gas-phase electron-impact dissociative ionization e + RuOBr<sub>3</sub> → RuOBr<sub>2</sub>⁺ + Br + 2e | r2SCAN-D4//ωB97X-D3(BJ) (remark: not checked against measurements) | 0 K thermochemical limit for the reaction 11.37 eV
NH-covered TiN(111) with one group on every site that the next nitrogen layer would occupy, reaction N-H* + MoCl5 → N-MoCl4* + HCl, 0.93 nm² cell | RPBE//r2SCAN+rVV10 (remark: r2SCAN+rVV10 missed its lab check on barriers; a lower path may exist) | transition-state energy relative to the separated reactants 0.75 eV
acid dissociation [Mn(NO<sub>3</sub>)(H<sub>2</sub>O)<sub>5</sub>]⁺ ⇌ [Mn(NO<sub>3</sub>)(OH)(H<sub>2</sub>O)<sub>4</sub>] + H⁺ in water, ligand, in any protonation state: nitrate | r2SCAN-D4/SMD//B3LYP-D4 with 12 explicit outer waters (remark: the same calculation in ωB97M-V/SMD missed its lab check; the method's mean absolute error on like measurements is 2.6 log units) | ionisation constant pKa at 25 °C 4.9
biaxially strained H-covered Si(001)-(2×1), ε = +3.0%, reaction BH3(g) + H* → BH2* + H2(g) (exchange with a surface group; the two bonds swap partners) at a surface Si atom, 2.51 nm² cell | rev-vdW-DF2//r2SCAN+rVV10 (remark: not checked against measurements; a higher saddle may lie on the way; the saddle covers only a later part of the step) | transition-state energy relative to the adsorbed state 0.68 eV | transition-state energy relative to the separated reactants -0.15 eV | reverse activation energy from the adsorbed products 0.08 eV | maximum uphill energy along the full pathway through desorption, from any state to any later one 0.68 eV
first TS on the Ga–P cleavage pathway for water attack on the GaP model cluster Ga(OH)<sub>2</sub>(H<sub>2</sub>O)-PH<sub>2</sub> in aqueous solution, 6 further explicit waters, in pure water, hydrolysis; at this point: 2 H transfers | ωB97M-V/SMD//B3LYP-D4 | Wiberg bond order between the central Ga and the leaving P 0.75 | intrinsic atomic orbital (IAO) charge on the Ga center 1.18 e | IAO-derived partial atomic charge on the P being displaced 0.02 e
H-terminated Ge(001)-(2×1), reaction SiCl2(g) + H* → SiHCl2* (insertion in a surface bond) at a surface Sn atom next to Ge, 2.56 nm² cell | ωB97M-V//r2SCAN+rVV10 (remark: not checked against measurements) | E<sub>ads</sub> of the unreacted molecule (negative = bound) -0.63 eV | reaction energy with the separated reactants as the zero of energy, to the product -2.00 eV
normal spinel MgAl<sub>2</sub>O<sub>4</sub>, As<sub>O</sub> | r²SCAN (remark: this charge state isn't settled) | nearest-neighbor As-O distance (charge state +3) 1.95 Å | off-center displacement of As (charge state +3) 1.09 Å
second transition state in the aqueous oxidation of the Si-Si bond of Si(SiH3)2(OH)-SiH3 (a cluster model of silicon) by H2O2, 3 further explicit waters, etchant at 1 mol/L, multistep oxidation; at this point: Si-O forms, Si-Si breaks, O-O breaks and 3 H transfers | ωB97M-V/SMD//B3LYP-D4 | Si(central)–Si(leaving) Wiberg index 0.69 | intrinsic atomic orbital (IAO) charge on the Si center 0.75 e | IAO-derived partial atomic charge on the Si being displaced 0.25 e